HSE06 predicts that RhPtAl2 intermetallic [Pmmm, no. 47] (remark: without LO-TO splitting) has a top zone-centre optical mode of 399 cm-1.
HISS gives Mg5PdIn intermetallic [P4/mmm, no. 123] a compression modulus of 51 GPa.
MACE-MPA-0 (machine-learned potential) predicts that the beryllium zinc selenide BeZnSe2 [Pna21, no. 33] has a V/N of 20.5 Å3/atom.
PBEsol+D3(BJ) gives BaRaCaWO6 [F-43m, no. 216] (remark: without LO-TO splitting) a top zone-centre optical mode of 838 cm-1.